Simulation summary

We ran vdW-DF2 on Sr2ScNbO6 (strontium scandium niobium oxide) in #225 (remark: without LO-TO splitting) and found that its highest Γ-point phonon frequency is 801 cm⁻¹.
When PtHf2Se3Te3 in #8 (-3% [010] uniaxial strain) is calculated with rVV10 (remark: without LO-TO splitting), the highest Γ-point phonon frequency is 208 cm⁻¹.
When CsCl-type GaCo (pressure: 9 GPa) is calculated with r²SCAN (remark: without LO-TO splitting), the highest Γ-point phonon frequency is 267 cm⁻¹.
When intermetallic NiCu2Zn3 in #123 is calculated with PBEsol (remark: without LO-TO splitting), the highest Γ-point phonon frequency is 249 cm⁻¹.
We ran MACE-MPA-0 (machine-learned potential) on Sc4GeSe2P in P2/m (remark: without LO-TO splitting) and found that its highest Γ-point phonon frequency is 287 cm⁻¹.
We ran r²SCAN on GeSi5 in #44 (remark: without LO-TO splitting) and found that its highest Γ-point phonon frequency is 508 cm⁻¹.
We ran PBEsol on RhCu4 in I4/mmm (remark: without LO-TO splitting) and found that its highest Γ-point phonon frequency is 253 cm⁻¹.
When AlGaNP in #160 (pressure: 6 GPa) is calculated with r²SCAN (remark: without LO-TO splitting), the highest Γ-point phonon frequency is 716 cm⁻¹.